Computed values

formula	space group	system	expt.	theory	calculated bandgap energy [eV]
Hf3N4	Pnma	start: r²SCAN	Hf3N4 (cubic (c-Hf3N4), I-43d): band gap = 1.8 eV	GW (G₀W₀@r²SCAN)	1.97